Calculated properties

With optB88-vdW//rev-vdW-DF2, we obtain for the dissociation of adsorbed SiH₂I into adsorbed SiHI and H on the Ni/Si-terminated NiSi(111) surface (remark: the same calculation in rev-vdW-DF2 missed its lab check) an activation barrier from the adsorbed reactant of 0.62 eV.
Calculations on the reaction CH3C(C)CH* → CH3CC* + CH* on Ru(10-11) with optB88-vdW//rev-vdW-DF2 (remark: the same calculation in rev-vdW-DF2 missed its lab check) yield an activation barrier from the adsorbed reactant of 0.64 eV.